Simulation summary

[DFT-r2SCAN] CaSc(BO3)2 (R-3): rms thermal displacement of Ca atoms parallel to c at 298 K = 0.093 Å, √⟨u_⊥c²⟩ of Ca at 298 K = 0.103 Å, rms thermal displacement of Sc atoms parallel to c at 298 K = 0.109 Å, √⟨u_⊥c²⟩ of Sc at 298 K = 0.089 Å, rms thermal displacement of B atoms parallel to c at 298 K = 0.094 Å, √⟨u_⊥c²⟩ of B at 298 K = 0.089 Å
[DFT-r2SCAN] orthorhombic InLi2 (Cmcm): superconducting transition temperature for μ* = 0.10 = 0.47 K, superconducting transition temperature for μ* = 0.16 = 0.00 K